When the H_{i}^0 defect in In2NP (No. 160) (28-atom cell) is calculated with DFT-PBE, the density of states within about 0.4 eV of the Fermi level is 0.102 states/eV per atom.
In the lab, MoO2 (P21/c) shows a formation enthalpy of -142.8 kcal/mol. When MoO2 (No. 227) is calculated with r2SCAN+rVV10 (remark: doubtful: it includes the strain energy of another functional's geometry), the formation energy is -1.73 eV/atom.
We ran PET-OMat-S (machine-learned potential) on the (010) surface of TiPdSi2 (Pmc21) (14.3 Å film) and found that its surface energy is 1.28 J/m2.
When the Rb_{Ba} defect in BaAgBi (No. 194) (1 in 8) is calculated with PBE+D3(BJ) (remark: doubtful: it includes the strain energy of another functional's geometry), the substitution energy is 1.67 eV.